crystal	symmetry	case	method	remark	total magnetic moment per atom [μB per atom]
CrFe$_{2}$V	F$\bar{4}$3m	(110) surface, t$_{film}$ = 6.0 Å	SOGGA	doubtful	0.66
Ba$_{2}$O$_{5}$RuSr	Immm	-	DFT-PBEsol	-	0.06
Al$_{4}$CrRu$_{5}$	P4/mmm	-	GAM	-	0.12
GaMnNi$_{3}$	C2/c	-	SOGGA	-	0.72
Cu$_{4}$MnPd$_{4}$	I4/mmm	(110) surface, t$_{film}$ = 11.1 Å	DFT (LDA)	-	0.47
Fe$_{2}$GaMnNi$_{4}$	Amm2	-	hybrid DFT (HSE06)	-	1.60
ScHfCo2	P4/mmm	-	hybrid DFT (HSE06)	-	0.27
Fe$_{3}$GaNi$_{4}$	I4/mmm	(100) surface, t$_{film}$ = 8.8 Å	DFT-PBEsol	-	1.23
CoMoSi	F$\bar{4}$3m	(110) surface, t$_{film}$ = 3.9 Å	DFT (LDA)	-	0.00
Y3FeAg	-	(010) film, about 8 Å thick (on the ordered crystal's own axes), with Au for the outermost Ag	DFT (r2SCAN)	-	0.21
Cu$_{3}$Ni	P$\bar{6}$m2	(11$\bar{2}$0) surface, t$_{film}$ = 3.7 Å	DFT (LDA)	-	0.14
FeNi$_{4}$Pt$_{4}$	I4/mmm	(110) surface, t$_{film}$ = 11.1 Å	DFT (LDA)	-	0.75